Crystal & Space group & System & Method & Remark & Result \\
\hline
the reaction RhO(EtCp)* → RhO* + (EtCp)* on Rh(211) & - & - & harmonic transition-state theory on RPBE//rev-vdW-DF2 & the saddle has no imaginary mode on a rigid slab; the barrier may be far too high, as the path may not begin at the reactant's lowest pose & log10 kb (s⁻¹ per site, unit coverages) at 300 °C 8.8 \\
transition state of the gas-phase ligand exchange Pt(MeCp)(CH3)3 + AlH(CH3)2 → PtH(MeCp)(CH3)2 + Al(CH3)3 & - & S = 0 pathway, step 1 of 2 & ωB97X-D3(BJ) & - & Al-C internuclear distance for the bond formed in going from reactants to products 2.44 Å; Mayer bond order for the aluminum–carbon bond established in the course of the reaction 0.28 \\
an N dangling bond (backed by three Ga) with added H near the interface of Al2SiO5 on GaN(0001) & - & 1.3 Å into the GaN from interface 2, the N face, (000-1), of GaN against Al2SiO5 & DFT (r2SCAN) & one site in one model; a lower structure may be missing; not checked against measurements & Eb(H) at constant q = 0 (vs. free H atom, Eb > 0 means bound) 4.79 eV; energy released on binding a free H atom when EF lies at the top of the GaN valence band 4.79 eV; Eb vs. free H atom (EF = Ev + Eg/2 in GaN, > 0 if bound) 4.43 eV; hydrogen binding energy referenced to the isolated atom in the n-type limit (Fermi energy at the CBM of GaN, positive if favorable) 3.25 eV \\
monoclinic P21/c ZrO2 doped with 12.5% Sn on the cation sites & - & σ = 0, single SQS configuration, Zr28Sn4O64 & r2SCAN+rVV10 & not checked against measurements & shortest pseudocubic lattice parameter 5.127 Å; intermediate pseudocubic lattice parameter 5.208 Å; largest pseudocubic lattice parameter 5.310 Å \\
the gas-phase dissociative electron attachment e⁻ + RhOF → RhO + F⁻ & - & - & CCSD(T)//ωB97X-D3(BJ) & not checked against measurements; some of this molecule's thresholds have a large triples correction & thermodynamic threshold energy at 0 K 0.79 eV \\
SiHOC(CH3)(CHC(CH3)(O))* → SiOC(CH3)(CHC(CH3)(O))* + H* on Ru(10-15) & - & - & harmonic transition-state theory on r2SCAN+rVV10//rev-vdW-DF2 & the same calculation in rev-vdW-DF2 missed its lab check on barriers; a bond is so stretched that an adsorbate may be little more than its pieces & log10 k_fwd (s⁻¹) at 200 °C 11.2; log10 k_fwd (s⁻¹) at 300 °C 11.5; log10 k_fwd (s⁻¹) at 400 °C 11.8 \\
amorphous Ga-Zn-O with Ga:Zn = 1:1 & - & Zn atom (bonded to 5 O; 3.70 Å from the defect) at an O vacancy holding one H (charge -1; as H on metal; the missing O was bonded to 1 Ga and 3 Zn; nearest metals Ga at 1.5 Å, Zn at 1.7 Å, Zn at 1.8 Å, Zn at 2.0 Å and Ga at 3.3 Å) & HSE06 on r2SCAN geometries & such values missed their lab check; a learned potential made the glass; metals trap two of the electrons, and in HSE06 such forms are almost never as stable as charge +1 & zinc-67 quadrupolar coupling C_Q -18.6 MHz \\
amorphous In-Ga-Zn oxide (In:Ga:Zn = 2:1:1) & - & In atom (neighbours O at 2.11, 2.17, 2.17, 2.18 and 2.21 Å; nearest metal Ga at 3.11 Å; 2.64 Å from the defect) at an O vacancy holding one H (charge 0; as H on metal; the missing O was bonded to 3 In and 1 Zn; nearest metals Ga at 1.7 Å, In at 1.8 Å, In at 2.3 Å, Zn at 2.9 Å and In at 3.6 Å) & LAK on r2SCAN geometries & a learned potential made the glass; this form is never the stable one in HSE06 & s-orbital spin population in the atom's PAW sphere 0.004 electrons; p-orbital spin population in the atom's PAW sphere 0.003 electrons; net spin of d character in the atom's projector augmented-wave sphere 0.001 electrons \\
Mn single atom on pristine 2D hexagonal bilayer SiO2, free-standing & - & adsorption geometry, 84-atom sheet under periodic boundary conditions & HSE06+rVV10 on r2SCAN+rVV10 geometries & - & HOMO energy relative to the vacuum level on the atom's side -4.67 eV; LUMO energy relative to the vacuum level on the atom's side -2.29 eV \\
bare NiAl(110) & - & etch step HCl(g) → Cl (on 1 Al and 2 Ni) + H (on 1 Al and 1 Ni) (HCl breaking its H-Cl bond), 0.92 nm² cell & transition-state theory on RPBE//r2SCAN+rVV10 & not checked against measurements & log10 of the rate in s⁻¹ at which a free site reacts over the barrier with the gas at 1 Torr, 250 °C 1.1; log10 of the rate in s⁻¹ at which a free site reacts over the barrier with the gas at 1 Torr, 600 °C 2.2 \\
aqueous reaction in which the HO2⁻ anion oxidizes the silicon–germanium bond of the SiGe model cluster Si(GeH3)F2-GeH3 & - & 3 additional explicit water molecules, 1 M etchant, stepwise oxidation & ωB97M-V/SMD//B3LYP-D4 & this method missed its lab check; another path, with a much lower barrier, may be taken instead; ωB97M-V's barriers for Ge and SiGe are far above those from measured etch rates & gas-phase electronic term ΔE‡_gas of the Gibbs energy of activation at 25 °C 30.6 kJ/mol; continuum solvation contribution to the Gibbs energy of activation at 25 °C 1.9 kJ/mol; zero-point energy contribution to the Gibbs free energy of activation at 25 °C -5.3 kJ/mol; thermal enthalpy component of the free energy barrier at 25 °C -0.2 kJ/mol; activation entropy term −TΔS‡ at 25 °C 1.1 kJ/mol \\
an isolated pair of neutral Sr and W atoms & - & lowest electronic state found, head-on collision, by centre-of-mass energy & scalar-relativistic r2SCAN & not checked against measurements & classical turning point at 300 eV 0.940 Å; classical turning point at 1000 eV 0.695 Å; classical turning point at 3000 eV 0.513 Å \\
HfO2 & No. 29 & oxygen–hydrogen complex (O_{i}–H_{i}), lowest-energy configuration for each charge state & hybrid DFT (HSE06) & not checked against measurements & defect level E(-1/-3) − Ev, hydrostatic strain with ΔV/V₀ = -1.5% 4.311 eV; defect level E(-1/-3) − Ev, hydrostatic strain with ΔV/V₀ = +1.5% 4.283 eV; thermodynamic transition level ε(-1/-3) relative to the valence band maximum under -2% biaxial strain in the (001) plane 4.261 eV; thermodynamic transition level ε(-1/-3) relative to the valence band maximum under +2% biaxial strain in the (001) plane 4.281 eV; (-1/-3) charge transition level above the VBM at -1% strain under uniaxial stress along [100] 4.250 eV; (-1/-3) charge transition level above the VBM at +1% strain under uniaxial stress along [100] 4.335 eV \\
the reaction SiBrI3* → SiI3* + Br* on Si-terminated tetragonal WSi2(112) & - & - & harmonic transition-state theory on r2SCAN+rVV10//rev-vdW-DF2 & the same calculation in rev-vdW-DF2 missed its lab check on barriers; an adsorbate has partly split; the barrier may be far too high, as the path may not begin at the reactant's lowest pose; the saddle is mainly another motion than the bond's breaking; further bonds break past the saddle & log10 k_fwd (s⁻¹) at 200 °C 1.2; log10 k_fwd (s⁻¹) at 300 °C 3.1; log10 k_fwd (s⁻¹) at 400 °C 4.5 \\
amorphous Ga-Zn-O with Ga:Zn = 2:1 & - & O atom (bonded to 2 Ga and 1 Zn at 1.85 to 1.99 Å), quenched structure 1, no defects & HSE06 on r2SCAN geometries & such values missed their lab check; a learned potential made the glass & ¹⁷O quadrupolar coupling constant C_Q 4.55 MHz \\
transition state for gas-phase ligand exchange between BCl3 and Zn(C2H5)2 to give BCl2CH2CH3 and Zn(C2H5)Cl & - & singlet reaction channel & ωB97X-D3(BJ) & - & imag. freq. (abs. value) 281 cm⁻¹; internuclear distance R(Cl–Zn) of the additional bond between the two reactant fragments 2.81 Å; Cl-Zn Mayer bond order (extra bond between the reactants) 0.13; Hirshfeld fragment charge (first reactant) -0.03 e \\
loss of N2 from W(CO)5(N2) to give W(CO)5 in the gas phase & - & - & ωB97M-V//ωB97X-D3(BJ) & not checked against measurements & D_0 0.96 eV \\
HfZrO4 & Pc & Ta on Hf's site next to interstitial H, polar orthorhombic phase, Hf and Zr in alternate (001) planes, charge 0, C1 symmetry, local vibrational mode: the 2nd highest of 3 & DFT (r2SCAN) & - & deuterium isotopic shift Δν in the harmonic approximation (D substituted for the defect H) -338.2 cm⁻¹; H/D wavenumber ratio in the harmonic approximation on deuteration of the defect 1.364 \\
Co(0001) with adsorbed CH3N(C)CH2 & - & - & r2SCAN+rVV10//rev-vdW-DF2 & the same calculation in rev-vdW-DF2 missed its lab check & formation energy (gas-phase references: CH4, NH3, H2) 4.19 eV \\
N dangling bond (backed by two Si) with O in place of the N near the interface of nitrided SiO2 on Si0.75Ge0.25(110) strained to Si & - & located in Si0.75Ge0.25, interface 2 at a distance of 0.2 Å & DFT (r2SCAN) & one site in one model; shallow levels aren't counted & charge state stable throughout the band gap of Si0.75Ge0.25 0.00 e \\
amorphous Al2O3 with 7.2 OH per 100 Å² of surface & - & reaction O-H* + Ru(chd)(CO)3 → O-Ru(CO)3(chd·H)* (Ru(chd)(CO)3 = tricarbonyl(1,3-cyclohexadiene)ruthenium), A = 1.11 nm² per cell & r2SCAN+rVV10 & one patch of a glass that a learned potential made; the slab has a lower form & dTS(H–C) of the bond formed in the reaction 1.23 Å; dTS(Ru–O) of the bond formed in the reaction 3.18 Å; O–H separation at the saddle point for the bond that breaks 1.75 Å; lower bound on the imaginary frequency of the transition state 53 cm⁻¹ \\
Se on N's site in free-standing monolayer h-BN & - & - & r2SCAN+rVV10 & - & preferred charge state when the Fermi level lies at the middle of the band gap 0.00 e \\
anatase TiO2(101) fluorinated to 10.3 F per nm² & - & ligand transfer F* + SiCl2(CH3)2 → Cl* + SiFCl(CH3)2, which hands Cl to a top Ti atom (originally bonded to 4 O and 2 F), surface area of 1.16 nm² per cell & HSE06-D3(BJ)//r2SCAN+rVV10 & not checked against measurements; includes a rearrangement after desorption & E_des(product) -0.39 eV \\
gaseous NiCp2 & - & name: bis(cyclopentadienyl)nickel & PBE0-D3(BJ)//ωB97X-D3(BJ) & a structure keeps a stray imaginary mode & adiabatic ionization energy 6.47 eV \\
gas-phase electron-impact dissociative ionization OsBr3 + e⁻ → Br⁺ + OsBr2 + 2e⁻ & - & - & r2SCAN-D4//ωB97X-D3(BJ) & not checked against measurements & thermodynamic threshold energy at 0 K 14.99 eV \\
gaseous SiH2FI & - & name: fluoroiodosilane & ωB97X-D3(BJ) & - & stockholder (Hirshfeld) charge on Si 0.38 e; Hirshfeld charge q(H) per atom -0.06 e; stockholder (Hirshfeld) charge on F -0.20 e; stockholder (Hirshfeld) charge on I -0.06 e \\
cluster of 6 Ru atoms on the clean (100) surface of distorted cubic TaN & - & lowest-energy flat-lying configuration & DFT-PBEsol & a soft, vacancy-free slab, unlike the real crystal & minimum Ru–Ru distance within the cluster 2.47 Å; d_min to surface N 1.97 Å; cluster net charge from Bader analysis -1.72 e; total Hirshfeld spin moment of the cluster 0.0 μ_B; cluster adhesion energy referenced to the unrelaxed gas-phase cluster in its supported shape (positive means bound) 17.10 eV \\
PtAl & P213 & randomly placed Pt atoms on Al sites, 6.2 per 100 lattice sites, or 12% of the Al sites & DFT-PBEsol & - & typical dNN(Al–Al) 2.97 Å; typical distance d(Al–Pt) to the closest Pt atom 2.54 Å; typical dNN(Pt–Pt) 2.75 Å \\
the aqueous equilibrium [Ni(H2O)6]²⁺ + C2H3N3 ⇌ [Ni(C2H3N3)(H2O)5]²⁺ + H2O & - & ligand, in any protonation state: 1,2,4-triazole & r2SCAN-D4/SMD//B3LYP-D4 with no outer waters & the same calculation in ωB97M-V/SMD missed its lab check; the method's mean absolute error on like measurements is 8.8 log units & base-10 logarithm of the binding constant K at 25 °C 2.0 \\
amorphous In-Ga-Zn oxide (In:Ga:Zn = 3:2:1) & - & O atom (bonded to 2 In, 1 Ga and 1 Zn; 2.76 Å from the defect) at an O vacancy holding one H (charge -1; as H on metal; the missing O was bonded to 2 In and 1 Zn; nearest metals In at 2.0 Å, Zn at 2.3 Å, In at 2.5 Å, Ga at 2.8 Å and Ga at 3.4 Å) & HSE06 on r2SCAN geometries & such values missed their lab check; a learned potential made the glass; it may ionize in a larger cell; metals trap two of the electrons, and in HSE06 such forms are almost never as stable as charge +1 & ¹⁷O quadrupolar coupling constant C_Q 1.81 MHz \\
Cu2O(100) with 5.6 bridging OH per nm² (a model of copper's native oxide) & - & reaction Ru(tmm)(CO)3 → C7H5O3Ru* + H* (by C-H scission; Ru(tmm)(CO)3 = tricarbonyl(trimethylenemethane)ruthenium), 1.43 nm² cell & rev-vdW-DF2//r2SCAN+rVV10 & r2SCAN+rVV10 missed its lab check on barriers; a lower path may exist & activation energy Ea referenced to the adsorbed state 1.54 eV; transition-state level, with the zero of energy at the separated reactants 0.98 eV \\
perovskite-type SrTiO3 & - & (110) film clamped to the lattice of SrVO3, space group Imm2, pseudocubic axes a ≤ b, single domain at 0 K and fixed strain & r2SCAN+rVV10 with PBEsol's Born charges and ε∞ & this method missed its lab check; a very soft mode makes the permittivity uncertain normal to the film; functionals disagree over twofold along one direction; functionals disagree on whether it's polar; the cell is polar, so this may be a frozen ferroelectric's response; omits the quantum motion that keeps real SrTiO3 non-polar & average total (electronic + ionic) dielectric constant 610; out-of-plane static dielectric constant 1250; static relative permittivity along the a axis 850; static dielectric constant along b 860; static relative permittivity along the c axis 115 \\